compound & symmetry & method & remark & result \\
\hline
CdSnVF6 & P-31c & HSE06 hybrid DFT & - & calculated minimum direct band gap 2.23 eV; calculated band-gap energy (incl. SOC) 2.14 eV \\
Rb2NaAlH6 & Fm-3m & HSE06 hybrid DFT & - & calculated minimum direct band gap 3.75 eV; calculated band-gap energy (incl. SOC) 3.31 eV \\
CaVF4 & C2/c & HSE06 hybrid DFT & - & calculated minimum direct band gap 3.60 eV \\
C12H12N4O2S & P-1 & HSE06 hybrid DFT & - & calculated minimum direct band gap 3.00 eV; calculated band-gap energy (incl. SOC) 2.98 eV \\
aluminum antimonate (AlSbO4) & Cmmm & HSE06 hybrid DFT & - & calculated minimum direct band gap 3.82 eV; calculated band-gap energy (incl. SOC) 3.82 eV; calculated spin-orbit-corrected direct band-gap energy 3.82 eV \\
RbK2In3F12 & R-3m & HSE06 hybrid DFT & - & calculated minimum direct band gap 6.72 eV; calculated band-gap energy (incl. SOC) 6.72 eV \\
BaGa(BO3)F2 & P63/m & HSE06 hybrid DFT & - & calculated minimum direct band gap 7.60 eV; calculated band-gap energy (incl. SOC) 7.22 eV \\
AgCuMnF6 & P42nm & HSE06 hybrid DFT & - & calculated minimum direct band gap 1.49 eV \\
Cs2NaGdP2 & Ibam & HSE06 hybrid DFT & - & calculated minimum direct band gap 1.97 eV \\
RbHgF2 & Pm & HSE06 hybrid DFT & - & calculated minimum direct band gap 4.12 eV; calculated band-gap energy (incl. SOC) 3.11 eV; calculated spin-orbit-corrected direct band-gap energy 4.13 eV \\
Ce4PuO10 & I4/mmm & HSE06 hybrid DFT & - & calculated minimum direct band gap 2.58 eV \\
Pr3TaO7 & Cmcm & HSE06 hybrid DFT & 4f levels left out & calculated minimum direct band gap 4.97 eV; calculated band-gap energy (incl. SOC) 4.91 eV; calculated spin-orbit-corrected direct band-gap energy 4.91 eV \\